{"formula": "LiCu2Zn2Al7", "sg": "P4/mmm", "xc": "r²SCAN", "cell volume per atom [Å3/atom]": 14.8}
{"formula": "Mg3InSb5Se6S6", "sg": "No. 8", "xc": "r²SCANh", "cell volume per atom [Å3/atom]": 27.5}
{"formula": "Cu4Si2SeS5", "sg": "Cm", "xc": "r²SCAN", "cell volume per atom [Å3/atom]": 18.0}
{"formula": "In2WN4", "sg": "No. 91", "xc": "r²SCAN+rVV10", "cell volume per atom [Å3/atom]": 13.0}
{"formula": "Ca2Y6SbSe7", "sg": "No. 225", "xc": "PBEsol", "cell volume per atom [Å3/atom]": 24.2}
{"formula": "BeGeF6", "sg": "No. 148", "xc": "r²SCAN", "cell volume per atom [Å3/atom]": 9.8}
{"formula": "Sc4O3N", "sg": "No. 221", "xc": "r²SCAN", "cell volume per atom [Å3/atom]": 11.0}
{"formula": "ordered CuBTe0.25Se1.75", "sg": "No. 3", "xc": "HSE06", "cell volume per atom [Å3/atom]": 17.5}
{"formula": "Li2FeRhO4", "sg": "No. 10", "xc": "r²SCAN+U", "cell volume per atom [Å3/atom]": 9.2}
{"formula": "Os2AgB3", "sg": "No. 164", "xc": "r²SCAN+rVV10", "cell volume per atom [Å3/atom]": 10.8}
{"formula": "ZnIr2Te4", "sg": "No. 227", "xc": "r²SCAN+rVV10", "cell volume per atom [Å3/atom]": 25.0}
{"formula": "Lu3SiSe2", "sg": "No. 71", "xc": "r²SCAN", "cell volume per atom [Å3/atom]": 22.8}
{"formula": "BaY3(O2)F9", "sg": "P-6m2", "xc": "r²SCAN+rVV10", "cell volume per atom [Å3/atom]": 15.6}
{"formula": "Tl4Ge8S3", "sg": "No. 164", "xc": "r²SCAN+rVV10", "cell volume per atom [Å3/atom]": 24.3}
{"formula": "ordered MgSe0.75S0.25", "sg": "No. 160", "xc": "r²SCAN+rVV10", "cell volume per atom [Å3/atom]": 25.1}
{"formula": "TiWO5", "sg": "P4/n", "xc": "r²SCAN+U", "cell volume per atom [Å3/atom]": 13.2}